* amorphous InGaZnO4 quenched at 3 K/ps, O atom (bonded to 1 In, 1 Ga and 1 Zn; 2.61 Å from the defect) at interstitial H (charge -1; as a hydroxyl; nearest metals Zn at 2.2 Å, In at 2.6 Å, Ga at 2.6 Å, In at 2.7 Å and In at 2.8 Å): LAK on r2SCAN geometries (remark: such values missed their lab check; a learned potential made the glass; metals trap two of the electrons, and in HSE06 such forms are almost never as stable as charge +1; includes a lasting rearrangement of the glass) quadrupole coupling C_Q of ¹⁷O 4.47 MHz